Computed values

AgHg2AuO4 [P-1] by vdW-DF3-opt2 -> density 10.49 g/cm³, energy above competing phases 19 meV/atom
AlCrO3 [R3c] by r2SCAN+U -> density 4.61 g/cm³
Ba2ZrSi2O8 [P4bm] by r2SCAN -> density 4.60 g/cm³, energy above competing phases 25 meV/atom, cohesive energy 6.55 eV/atom
Zr3O4S2 [I4/mmm] by PBE -> net moment 0.00 μB/atom
ScMn6Ga4Sn2 [P6/mmm] by r2SCAN -> volume 16.4 Å³/atom
LaTh2FeSb6 [C2] by r2SCAN -> volume 28.5 Å³/atom
EuPt2Al2 [P-3m1] by r2SCAN -> density 9.28 g/cm³, energy above competing phases 188 meV/atom, cohesive energy 5.09 eV/atom, states at Fermi level 0.56 per eV per atom
Li2BeF4 [Pnma] by HSE06 -> calculated band gap 11.02 eV
BaBiBS4 [C2/m] by DD-r2SCANH with spin-orbit coupling -> excess of the least direct gap over the band gap by DD-r2SCANH 0.20 eV
SrCaCoH5 [Imm2] by r2SCAN -> energy of formation -0.53 eV/atom
InAlTeO6 [P2] by r2SCAN -> volume 11.0 Å³/atom
Ce2NpO6 [P-3m1] by r2SCAN -> volume 13.4 Å³/atom